First-principles data

compound; system; method; remark; result
amorphous SiO₂ surface with 4.1 OH groups per nm²; "band of the Si-O stretch of OH bonded to Si (mixed with the bend of OH bonded to Si; motion of the slab's own bonds; the higher in wavenumber of 2 such; one mode per cell) at the reacting site before the step O-H* + Hf(NEtMe)4 → O-Hf(NEtMe)3* + HNEtMe, lateral cell size 1.5 nm²"; r2SCAN+rVV10; "not checked against measurements; one small patch, and a learned potential made the glass"; surface-normal component of the infrared intensity per cell 1.9 km/mol
amorphous InGaZnO₄ surface with 6.9 OH groups per nm²; "band of the bend of OH bonded to Ga and In (mixed with the bend of NH bonded to C and Si; the lower in wavenumber of 2 such; one mode per cell) at the reacting site before the step O-H* + O-SiH2(NHtBu)* → (O)2SiH2* + tBuNH2 (earlier: SiH2(NHtBu)2 binds at O-H and loses NHtBu as tBuNH2), lateral cell size 1.2 nm²"; PBEsol; "not checked against measurements; one small patch, and a learned potential made the glass; rough, from few k-points"; IR intensity per cell summed over both in-plane directions 95 km/mol
otherwise hydrogen-covered silicon (110) face; "band of the rock of GeH3 bonded to Si (mixed with the motion of the slab's own bonds; 2 modes per cell) at the reacting site after the step Ge2H6(g) → GeH3* + GeH3* (at two bonded surface atoms (bare Si and bare Ge)), lateral cell size 1.3 nm²"; rev-vdW-DF2; "not checked against measurements; the product may have lower forms"; surface-normal component of the infrared intensity per cell 1.5 km/mol
β-Si3N4(0001) with 6.0 NH2 and 6.0 NH per nm²; band of the antisymmetric Si-N stretch of NH bonded to two Si (one mode per cell) at the reacting site after the step N-H* + Hf(NMe2)4 → N-Hf(NMe2)3* + HNMe2, 1.5 nm² cell; PBEsol; "not checked against measurements; the product may have lower forms"; surface-normal component of the infrared intensity per cell 4.7 km/mol